Calculated properties

amorphous Al₂O₃ with 7.2 OH/nm², reaction [C6H6N]* + Mo(PhEt)2 → [C6H6N]Mo(PhEt)* + PhEt (Mo(PhEt)2 = bis(ethylbenzene)molybdenum) at a full inhibitor layer of aniline (bound by aniline + OH* → C6H6N* + H2O; 4.5 per nm²), surface cell area 1.11 nm² by optB88-vdW//r²SCAN+rVV10 (remark: not checked against measurements; crowded by its periodic images; from a constrained structure, not a true saddle; one patch of a glass that a learned potential made; the slab has a lower form) → ETS − EIS, with the adsorbed state as initial state (IS) 4.25 eV
reduced-density amorphous InGaZnO₄ (ρ = 4.75 g cm⁻³), Zn atom (bonded to 4 O; 3.26 Å from the defect) at an O vacancy (charge 0; the missing O was bonded to 2 In, 1 Ga and 1 Zn; nearest metals Ga at 2.0 Å, Zn at 2.5 Å, In at 2.6 Å, In at 2.9 Å and Zn at 3.3 Å) by LAK on r²SCAN geometries (remark: such values missed their lab check; a learned potential made the glass) → ⁶⁷Zn NMR quadrupolar coupling parameter C_Q 22.1 MHz
free-standing monolayer 1H-MoS₂ with a 21.8°, S-S-bonded 5-7 tilt boundary and one adsorbed Zr atom, at its adsorption site by r²SCAN+rVV10 (remark: this method missed its lab check) → absolute out-of-plane displacement from the sheet mid-plane 2.13 Å
gaseous In(OMe), name: methoxoindium by r²SCAN-D4//ωB97X-D3(BJ) (remark: not checked against measurements) → IE_v 8.54 eV, adiabatic IP 8.24 eV
cluster of 3 Mo atoms on the bare (010) surface of α-MoO₃, lowest-lying isomer found, unreacted with the support by rev-vdW-DF2 (remark: the same calculation in r2SCAN+rVV10 missed its lab check) → energy per atom to break the cluster up completely into isolated adatoms on the surface 0.38 eV, formation energy per atom with respect to bulk metal 0.95 eV, binding energy per atom relative to free atoms (positive = bound) 5.81 eV
SiMe2(NMe2)2 adsorbed on α-cristobalite SiO2(101) with 2.4 OSiMe3 and 2.4 OH per nm², intact molecule, surface coverage 0.61 nm^-2 by ωB97M-V//r²SCAN+rVV10 (remark: not checked against measurements; one of several forms of this termination) → adsorbate binding energy Eb (more negative = stronger binding) -0.77 eV
amorphous oxide with a metal composition of In:Ga:Zn = 3:1:2, O atom (bonded to 1 In, 1 Ga and 2 Zn at 1.83 to 2.27 Å), non-defective cell, melt-quench realization 7 by r²SCAN with semicore states (remark: such values missed their lab check; a learned potential made the glass) → ¹⁷O quadrupole coupling C_Q (eQV_zz/h) -2.64 MHz
RuO(OH)* → RuO* + OH* on Ru/Si-terminated RuSi(110) with the CsCl structure by harmonic transition-state theory on rev-vdW-DF2 (remark: this method missed its lab check on barriers) → log10 k_fwd (s⁻¹) at 200 °C 4.0, log10 k_fwd (s⁻¹) at 300 °C 5.6, log10 k_fwd (s⁻¹) at 400 °C 6.7, log10 kb (s⁻¹ per site, unit coverages) at 300 °C 7.1